[HSE06 hybrid DFT] Cd₃Zn₃SeTe₅ in P3m1, at p = 0.5 GPa: lowest zone-center optical phonon frequency (negative if imaginary) = 21.07 cm^-1
[OFR2] MoSi2-type Zr2Pd in I4/mmm: density of electronic states g(E) within roughly 0.2 eV on either side of the Fermi level = 0.666 states/eV per atom, average vF = 4.323 10⁵ m/s
[DFT-LDA] Sc₂ZrIn in Pmm2: volume = 21.5 Å³ per atom
[GFN1-xTB (tight binding)] GaAl₅PAs₅ in P3m1, +2.4% (0001) biaxial strain, out-of-plane dimension fixed: strain energy = 11.80 meV per atom, average in-plane stress (tensile positive) = 3.371 GPa
[r2SCAN meta-GGA] NbTiGe in I4/mmm: ρ_calc = 7.218 g/cm³, ⟨dNN⟩ = 2.652 angstrom, lattice parameter a = 3.668 angstrom, unit-cell parameter c = 14.60 angstrom, mean distance between the niobium site and the 5 closest atoms = 2.688 angstrom
[r2SCAN meta-GGA] Ba₃Mg₂As₄ in C2/m (remark: without LO-TO splitting): top zone-centre optical mode = 275 cm^-1
[PET-MAD-S 1.6 (machine-learned potential)] BaZnGe in P6₃/mmc, constrained to the CaZnGe lattice: lowest zone-center optical phonon frequency (negative if imaginary) = 65.88 cm^-1
[r2SCAN meta-GGA] In7PAs6 in R3m, at 8 GPa: relative change in volume ΔV/V0 = -10.06 %
[rVV10] LaHBrI in R3m, at 2 GPa: lowest zone-center optical phonon frequency (negative if imaginary) = 85.22 cm^-1
[PET-OMat-S (machine-learned potential)] Ti₅Fe in P4/mmm: volume = 15.8 Å³ per atom
[optB88-vdW] Cd3Ga3Te2SeI3 in P31m: computed lowest direct bandgap = 0.645 eV
[DFT (PBEsol)] CaAlSiN3 in P21: hole eff. mass (directional harmonic avg.) = 1.814 m₀, G_Hill = 92.58 GPa, isotropic Young's modulus in the Voigt–Reuss–Hill (VRH) scheme = 236.1 GPa, Poisson's ratio from the Hill-averaged bulk and shear moduli = 0.275, vL (polycrystal) = 9.584 km/s